Simulation summary

[r2SCAN+rVV10 on r2SCAN geometries] additional aluminum atom in the amorphous GeO2 matrix, E_F = E_CBM − E_g/2 (remark: not checked against measurements; a learned potential made the glass): charge state with the lowest formation energy = 1 e
[DFT (r2SCAN)] rhombohedral BaTiO3 (R3m), interstitial C: minimum C–O interatomic distance in charge state +4 = 1.28 Å, minimum C–O interatomic distance in charge state +2 = 1.28 Å, minimum C–O interatomic distance in charge state -1 = 1.29 Å, minimum C–O interatomic distance in charge state -2 = 1.33 Å
[r2SCAN-D4/SMD//B3LYP-D4] the aqueous reaction HCl + Zn(OH)(OIn(OH)2(H2O))(H2O)2 → InCl(OH)2(H2O) + Zn(OH)2(H2O)2, undissociated molecules at 1 mol/L in pure water, no explicit solvent (remark: checked against only a few measurements): free energy of reaction ΔG_r (T = 25 °C) = -24.4 kJ mol⁻¹
[ωB97M-V//ωB97X-D3(BJ)] gaseous ReF2, name: rhenium difluoride (remark: not checked against measurements): VIE = 9.89 eV, AIE = 9.08 eV, EA_vert = 2.05 eV, EA_ad = 2.09 eV, anion VDE = 2.17 eV
[ωB97M-V//PBE0-D3(BJ)] gas-phase reaction ZrCp(OtBu)3 → ZrCp(OtBu)2 + OtBu (remark: not checked against measurements): bond dissociation enthalpy (BDE) at 298 K = 454.7 kJ mol⁻¹, Δ_rG (298 K, 1 bar) = 396 kJ mol⁻¹, Δ_rG (500 K, 1 bar) = 354 kJ mol⁻¹, Δ_rG (700 K, 1 bar) = 311 kJ mol⁻¹
[rev-vdW-DF2] reaction Ti(CH2)* → Ti* + CH2* on Al-terminated γ-TiAl(110) (remark: this method missed its lab check; the saddle has no imaginary mode on a rigid slab; the barrier may be too low, as DFT didn't follow the whole path): barrier height from the adsorbed reactant to the transition state = 0.97 eV
[DFT (PBEsol)] Ca5Pt2 (C2/c), r2SCAN-relaxed structure, b < c < a: resistivity-mean free path product ρλ in the constant-λ approximation (from the orientationally averaged conductivity) = 28.5 ×10⁻¹⁶ Ω m²
[B2GP-PLYP-D3(BJ)//ωB97X-D3(BJ)] gas-phase dissociative electron attachment e⁻ + SbH2(iPr) → SbH(iPr)⁻ + H (remark: not checked against measurements): thermochemical onset at 0 K = 1.58 eV
[ωB97M-V/C-PCM//B3LYP-D4] HF attack on a Ti(OH)2F-OTi(OH)3 cluster representing TiO2 with Ti–O bond rupture in aqueous medium, explicit solvation by 3 further H2O, 1 mol dm⁻³ etchant, mechanism in which the metal first coordinates the new ligand (remark: this method missed its lab check; the metal has fewer neighbors than in many solids, so may react far more easily than its film; the metal may hold too few waters; ωB97M-V's barriers on metals are below measured ones; forms with a further bridge, which can be much lower, were left out): Δ‡G at 25 °C (greatest increase from the reactants or any preceding local minimum) = 43.2 kJ mol⁻¹, log10 of the reaction rate per bond in 1/s from the Eyring equation at 25 °C with 1 M etchant = 5.2
[DFT (r2SCAN)] silicon adatom on the mixed palladium–silicon termination of Fe2P-type Pd2Si(11-21), top atoms rearranged into the most stable geometry found in the bulk-terminated surface cell (remark: not checked against measurements; the vibrations may not be converged with the k-points; the crystal distorts easily, so it may depend on the cell; may be far off, as the crystal is nearly unstable; the path runs obliquely to this direction): hTST prefactor for jumps in the [11-2] direction = 9.8 THz
[DD-PBE0] interstitial F in amorphous InGaZnO4 of low density (4.75 g/cm³), mean over sites, Fermi level at the conduction band minimum, against ½F2 (remark: a learned potential made the glass; not checked against measurements): E_f (q = -1) = -4.10 eV
[HSE06-D3(BJ)//r2SCAN+rVV10] Si(110) slab with one H adsorbed on each Si atom of the top layer, reaction SiH3Me → SiH2Me* + H* (opening one of the surface's Si-Si bonds; SiH3Me = methylsilane), 1.25 nm² supercell (remark: r2SCAN+rVV10 missed its lab check on barriers): transition-state energy relative to the adsorbed state = 2.56 eV, ΔE_TS (vs. separated reactants) = 2.28 eV
[DFT (r2SCAN)] asymmetric 26.5° grain boundary (7 -12 4)/(-13 -6 2) (Σ19) in L12 Al3Sc (remark: not checked against measurements; a lower structure may exist; may depend on the cell's size): γ_GB = 1.16 J/m2
[DFT (r2SCAN)] Σ51 (1 1 10)[1-10] symmetric tilt grain boundary in bcc W: maximum interstitial hole radius (hole center to nearest nucleus) = 2.25 Å
[rev-vdW-DF2] CNH adsorbed on Co/Si-terminated CoSi2(110) (remark: this method missed its lab check): formation energy E_f with respect to gaseous CH4, NH3 and H2 = 2.00 eV
[DFT (r2SCAN)] layered hexagonal AlN co-doped with 16.7 cat% Ca and 16.7 cat% Si, held flat, fully relaxed, single Al32Ca8Si8N48 SQS (remark: not checked against measurements): unit-cell dimension a = 3.371 Å, lattice constant c = 4.298 Å